Formula; Space group; Case; Functional; Result
As4 Kr1 O6 Xe1; F-43m, #216; -; vdW-DF3-opt2; "density 3.32 g/cm³; energy above competing phases 70 meV/atom"
Ba1 H3 Na1; Pnma, #62; -; r2SCAN; "density 3.35 g/cm³; energy above competing phases 23 meV/atom; cohesive energy 2.50 eV/atom"
Ba3 La1 O6 Rh1; R-3c, #167; -; r2SCAN; "density 6.74 g/cm³; energy above competing phases -50 meV/atom; cohesive energy 5.64 eV/atom"
Bi1 Cl2 O2 Tl1; Pmma, #51; ISPIN = 1; optB86b-vdW; density 8.04 g/cm³